First-principles data

RPBE ΔSCF on r2SCAN+rVV10 geometries run on O-precovered Ru(0001) (0.25 ML, hcp sites, 2×2), surface Ru atom (bonded to 9 Ru, and to N of the adsorbate; 1.1 Å below the adsorbate-free surface's top heavy atom; one of 2 alike) beside intact adsorbed Sn(NMe2)4, θ = 0.99 nm⁻² (remark: its lab check passed, but had no case like this; at best metastable, as a reacted form is lower; a bond of the surface opens) finished: Fermi-referenced Ru 3d5/2 XPS binding energy calibrated to a single measured peak = 279.80 eV, Ru 3d5/2 binding energy shift relative to the substrate peak = -0.20 eV